Computed values

r2SCAN predicts that Zr4FePt (space group No. 124) has a field gradient Vzz (Zr) of 7.59 ×10²¹ V/m², a field gradient's asymmetry (Zr) of 0.93, a quadrupole coupling size (Zr) of 32.3 MHz, a highest NQR line (Zr) of 8.65 MHz, a field gradient Vzz (Fe) of -2.30 ×10²¹ V/m² and a field gradient's asymmetry (Fe) of 0.00.